- CH3CH2OH* dissociation to CH3CHOH* and H* on the PhEt-covered Ru(0001) surface (1.3 PhEt/nm²), 1.59 nm² cell, PhEt: ethylbenzene: RPBE//rev-vdW-DF2 (remark: any barrier to entering the layer is left out) transition-state energy relative to the gas-phase reactant 1.42 eV
- the reaction N2H4* → 2 NH2* on Mo(110) precovered with 6.2 Br per nm², 1.12 nm² cell: rev-vdW-DF2 (remark: this method missed its lab check on clean surfaces' barriers; any barrier to entering the layer is left out) transition-state energy relative to the gas-phase reactant -0.97 eV